[r²SCAN] Au1 Ta2 W1(110) surface in No. 129 (remark: on (110), with the saddle 0.55 eV below the gas): barrier to splitting gaseous H2O in r2SCAN = 0.00 eV
[r²SCAN] Co4 Ni5 Pt9(191) surface in No. 65 (remark: on (191), O next to Co, H to Pt): barrier to splitting gaseous H2O in r2SCAN = 0.10 eV, barrier to splitting adsorbed H2O in r2SCAN = 0.65 eV, transition-state energy for splitting H2O in r2SCAN = 0.1 eV
[r²SCAN] dinickel germanide (Ni2Ge) in No. 129, (001) facet (remark: on (001), next to Ni): barrier to splitting gaseous H2O in r2SCAN = 0.95 eV, barrier to splitting adsorbed H2O in r2SCAN = 1.48 eV, transition-state energy for splitting H2O in r2SCAN = 0.95 eV, energy of H2O's fragments side by side in r2SCAN = 0.59 eV
[r²SCAN] Pt2 Ru3(0001) surface in No. 194 (remark: on (0001), next to Pt): barrier to splitting gaseous H2O in r2SCAN = 1.13 eV, barrier to splitting adsorbed H2O in r2SCAN = 1.39 eV, transition-state energy for splitting H2O in r2SCAN = 1.13 eV, energy of H2O's fragments side by side in r2SCAN = 0.94 eV
[r²SCAN] Al1 Ni1 Pt2(111) surface in No. 123 (remark: on (111), with the saddle 0.27 eV below the gas): barrier to splitting gaseous H2O in r2SCAN = 0.00 eV
[r²SCAN] rock-salt NbC in Fm-3m, (100) surface (remark: on (100), O next to Nb, H to C and Nb): barrier to splitting gaseous H2O in r2SCAN = 0.10 eV, barrier to splitting adsorbed H2O in r2SCAN = 0.67 eV, transition-state energy for splitting H2O in r2SCAN = 0.1 eV
[r²SCAN] NbMo2O6 in P42/mnm, (110) surface (remark: on (110), with the saddle 1.22 eV below the gas): barrier to splitting gaseous H2O in r2SCAN = 0.00 eV
[r²SCAN] Cu1 Ir1(111) surface in No. 227 (remark: on the IrCu3 side of (111), O next to Ir, H to Cu and Ir): barrier to splitting gaseous H2O in r2SCAN = 0.21 eV, barrier to splitting adsorbed H2O in r2SCAN = 0.83 eV, transition-state energy for splitting H2O in r2SCAN = 0.21 eV